Computed values

BBr3 + SiH(CH3)3 → BHBr2 + SiBr(CH3)3 (gas-phase ligand exchange) / CCSD(T)//ωB97X-D3(BJ) (remark: not checked against measurements) / H(products) − H(reactants) at 298 K: -47.8 kJ/mol
In(C2H5)2Cl + Zn(C2H5)2 → In(C2H5)3 + Zn(C2H5)Cl (gas-phase ligand exchange) / PW6B95-D3(BJ)//ωB97X-D3(BJ) (remark: not checked against measurements) / H(products) − H(reactants) at 298 K: 7.4 kJ/mol